[DD-r2SCANH+SOC] Cs2HfBrI5 (I4mm): calculated energy band gap = 3.95 eV
[TASK] AuGaSe2 (I-42m, no. 121): calculated energy band gap = 2.01 eV
[DFT (LDA)] MgCdHg2Te4 (I-42m, no. 121): calculated energy band gap = 0.28 eV
[DD-RSH-CAM] Fr2AsOCl5 (I4mm, no. 107): calculated energy band gap = 4.46 eV
[hybrid DFT (HSE06)] Cd5HgSe4Te2 (P3m1, no. 156), uniaxially strained by +4.5% along [11-20]: calculated energy band gap = 0.45 eV
[LAK] FeB-type HfSi, +1.5% equibiaxial strain in (100), other strain components zero: calculated energy band gap = 0.00 eV
[DFT-PBEsol] TaAu (Pm-3m, no. 221), superlattice, 1/1 stacking: calculated energy band gap = 0.00 eV
[AM05] rocksaline MgMoN2, uniaxially strained by +2% along [0001]: calculated energy band gap = 0.86 eV
[DFT-PBEsol] Pd2PtCu (P4/mmm, no. 123): calculated energy band gap = 0.00 eV
[hybrid DFT (HSE06)] AgCuV2O4 (P-6m2, no. 187) (remark: doubtful: it relaxed to a cell whose proportions differ from the given one's by over 8%): calculated energy band gap = 1.88 eV
[HSE12s+SOC] ZnAl3 (C2/m, no. 12): calculated energy band gap = 0.00 eV
[DFT-PBEsol] HfTiAu2 (P4mm), at 7.5 GPa: calculated energy band gap = 0.00 eV
[hybrid DFT (HSE06)] CaAgAs (I4/mmm), on the lattice of CaLiAs: calculated energy band gap = 0.00 eV
[HSE12s] B5N4As (I-4, no. 82): calculated energy band gap = 4.25 eV
[AM05] B19 MoRh (Pmma): calculated energy band gap = 0.00 eV; vs experiment: MoRh (phase not stated): band gap 0 eV (a metal, no gap)
[PBEsol+DMFT] HfMoP (P-62m, no. 189): calculated energy band gap = 0.00 eV